DFT results

Within r2SCAN+rVV10, rhombohedral Bi$_{3}$Se$_{4}$(0001) with a rock-salt InTe(111) overlayer is found to have a work of interfacial separation of 0.565 J m⁻², a minimum interfacial distance of 3.08 Å and a Φ(InTe) − Φ(Bi$_{3}$Se$_{4}$) of -0.682 eV. Within r2SCAN+rVV10, rhombohedral B$_{13}$C$_{2}$(0001) with a rock-salt InTe(111) overlayer is found to have a work of interfacial separation of 1.87 J m⁻², a minimum interfacial distance of 2.24 Å and a Φ(InTe) − Φ(B$_{13}$C$_{2}$) of -1.01 eV. α-MoGe$_{2}$(001) with an AlB2-type YSi$_{2}$(11$\bar{2}$0) overlayer was studied in r2SCAN+rVV10, where its work of interfacial separation equals 2.53 J m⁻², its minimum interfacial distance equals 2.42 Å and its Φ(YSi$_{2}$) − Φ(MoGe$_{2}$) equals -0.406 eV. cubic ZnS(110) with a trigonal Cs$_{2}$PtC$_{2}$(10$\bar{1}$0) overlayer was studied in r2SCAN+rVV10, where its work of interfacial separation equals 0.217 J m⁻², its minimum interfacial distance equals 3.56 Å and its interface dipole barrier equals -0.941 eV. Within r2SCAN+rVV10, rhombohedral BiFeO$_{3}$(11$\bar{2}$0) with a tetragonal BaSrTi$_{2}$O$_{6}$(100) [perovskite (110)] overlayer is found to have a work of interfacial separation of 2.63 J m⁻², a minimum interfacial distance of 1.91 Å and an interface dipole barrier of -0.502 eV. orthorhombic BaTiO$_{3}$(100) with a hexagonal MoSe$_{2}$(0001) overlayer was studied in r2SCAN+rVV10, where its work of interfacial separation equals 0.515 J m⁻², its minimum interfacial distance equals 2.93 Å and its interface dipole barrier equals -0.379 eV. Within r2SCAN+rVV10, tetragonal BaTiO$_{3}$(100) with a tetragonal BiOF(001) overlayer is found to have a work of interfacial separation of 0.701 J m⁻², a minimum interfacial distance of 2.18 Å and an interface dipole barrier of -1.01 eV. γ-Sr$_{2}$GeSe$_{4}$(100) with a fcc Au(111) overlayer was studied in r2SCAN+rVV10 (remark: this method failed a lab check: work of separation), where its work of interfacial separation equals 0.611 J m⁻².